When InSc3N4 (I4/mmm) is calculated with DFT (r2SCAN), the lowest q = 0 optical phonon frequency ν_opt (minus sign if imaginary) is 175.9 1/cm.
We ran DFT-PBEsol on ZnPbSSe (P3m1) (remark: without LO-TO splitting) and found that its maximum zone-center phonon frequency (no LO-TO splitting) is 301 1/cm.
We ran DFT-PBEsol on 15R-SiC (R3m) (+1% biaxial strain in the (0001) plane) (remark: without LO-TO splitting) and found that its maximum zone-center phonon frequency (no LO-TO splitting) is 914 1/cm. In the lab, unstrained SiC (15R, R3m) shows a highest zone-centre phonon of 965 cm⁻¹ (Raman).
We ran MACE-MPA-0 (machine-learned potential) on Zn2CaPAs (P3m1) (remark: without LO-TO splitting) and found that its maximum zone-center phonon frequency (no LO-TO splitting) is 250 1/cm.
When AlIn5Sb6 (Cm) (+1.5% uniaxial strain along [010]) is calculated with PET-OMat-S (machine-learned potential), the V/N is 35.6 Å^3/atom.
When V3Ta5N8 (Fmm2) is calculated with DFT (r2SCAN), the longest N–neighbour distance in the first coordination sphere is 2.209 Å.
We ran SevenNet-l3i5 (machine-learned potential) on AlGa3In2As6 (P3m1) and found that its V/N is 25.7 Å^3/atom.
We ran DFT-PBE on NbTaV2O8 (Immm) (+1.6% uniaxial strain along [001], other dimensions held) and found that its magnetic moment is 0.33 μ_B/atom.
When TiSiO4 (C2) (+2% biaxial strain in the (001) plane, other dimensions held) is calculated with HSE06+D3(BJ)-ATM, the computed band gap is 5.40 eV.
We ran LAK on hexagonal close-packed Ir (+2% biaxial strain in the (0001) plane) and found that its computed band gap is 0.00 eV. In experiments on unstrained Ir (phase not stated), the band gap is 0 eV (metallic, no gap).
When AlCNi3 (Pm-3m) (on the lattice of MgCNi3) is calculated with TPSS, the computed band gap is 0.00 eV.
We ran hybrid DFT (HSE06) on Ga2In2Se3Te (P3m1) (+1.2% shear strain between [11-20] and [0001]) and found that its computed smallest direct gap is 0.598 eV.
When Ti2SSe3 (P3m1) is calculated with optB88-vdW, the Hill shear modulus is 17.25 GPa, the polycrystalline Young's modulus (Hill) is 45.30 GPa, the C11 is 125.1 GPa, the C12 is 43.02 GPa, the C13 is 14.37 GPa and the C33 is 39.12 GPa.
When Si5CGe4 (R3m) (+3% uniaxial strain along [1-100]) is calculated with DFT-PBEsol, the mean density of states in a window of roughly ±0.2 eV centred on EF is 0.078 states/eV per atom, the strain energy is 6.083 meV/atom and the σ (uniaxial, tension positive) is 3.314 GPa.
We ran MACE-MPA-0 (machine-learned potential) on PbBaGe2O6 (P4/mmm) and found that its lowest q = 0 optical phonon frequency ν_opt (minus sign if imaginary) is 36.34 1/cm.
When AgCuAl2 (P-6m2) (-1.5% biaxial strain in the (0001) plane) is calculated with DFT-PBE, the V/N is 15.2 Å^3/atom.